DFT (PBEsol) predicts that CdMg2O8Zn5 in No. 8 ((001) plane strained biaxially by -0.5%) has a hole effective mass (harmonic mean over directions) of 0.681 m₀, a strain energy of 0.343 meV/atom and a direction-averaged in-plane stress σip (positive for tension) of -0.771 GPa.
revPBE+D3(BJ) gives GeO8Si3 in No. 12 a hole effective mass (harmonic mean over directions) of 1.254 m₀.
DFT (PBEsol) predicts that MgO7Pb2Sr2 in No. 113 (remark: doubtful) has a hole effective mass (harmonic mean over directions) of 1.176 m₀.
rev-vdW-DF2 gives Si2O3H2 in R-3 (-1.2% uniaxial strain along [0001]) (remark: doubtful) a hole effective mass (harmonic mean over directions) of 6.361 m₀.
DFT-LDA predicts that K2NaScF6 in P4/mmm (remark: doubtful) has a hole effective mass (harmonic mean over directions) of 8.486 m₀.
DFT (PBE) gives KP3Sn3 in No. 62 a hole effective mass (harmonic mean over directions) of 0.665 m₀.
DFT (PBE) predicts that Al4N5Y in No. 166 has a hole effective mass (harmonic mean over directions) of 0.454 m₀.
DFT-LDA gives hexagonal InGaO3 in P63/mmc (-4.5% biaxial strain in the (11-20) plane, other dimensions held) a hole effective mass (harmonic mean over directions) of 1.557 m₀, a strain energy of 72.16 meV/atom and a direction-averaged in-plane stress σip (positive for tension) of -24.51 GPa.
r2SCAN meta-GGA gives GaO3Sc in No. 155 (remark: doubtful) a hole effective mass (harmonic mean over directions) of 1.429 m₀.
DFT (PBE) predicts that BiO6Pb2Y in No. 225 (remark: doubtful) has a hole effective mass (harmonic mean over directions) of 1.770 m₀.
r2SCAN meta-GGA predicts that BaO6SnZr2 in No. 25 (remark: doubtful) has a hole effective mass (harmonic mean over directions) of 2.084 m₀.
DFT (PBE) gives Mg2S3SeZn2 in No. 38 ((100) plane strained biaxially by -2%) a hole effective mass (harmonic mean over directions) of 0.534 m₀, a strain energy of 6.434 meV/atom and a direction-averaged in-plane stress σip (positive for tension) of -2.215 GPa.
DFT (PBE) gives HfO8SiTi2 in No. 12 a hole effective mass (harmonic mean over directions) of 2.500 m₀.
DFT-LDA gives HfGeO4 (hafnium germanate) in No. 65 ((001) plane strained biaxially by +2%) a hole effective mass (harmonic mean over directions) of 1.726 m₀, a strain energy of 10.51 meV/atom and a direction-averaged in-plane stress σip (positive for tension) of 8.001 GPa.
DFT (PBE) predicts that HfO6Sr2Ti in No. 123 (5 GPa) (remark: doubtful) has a hole effective mass (harmonic mean over directions) of 1.276 m₀.
DFT (PBE) gives NaLaTi2O6 (sodium lanthanum titanate) in No. 38 (remark: doubtful) a hole effective mass (harmonic mean over directions) of 1.345 m₀.